When Br at a vacancy trap on the Ti sublattice of tetragonal dititanium nitride (space group P42/mnm, tetragonal) (Br coordination: 4 N + 5 Ti) is calculated with r2SCAN, the minimum Br-N distance is 2.49 Å, the minimum Br-Ti distance is 2.51 Å and the distance from Br to the nearest ideal Ti lattice site (vacant) is 1.19 Å.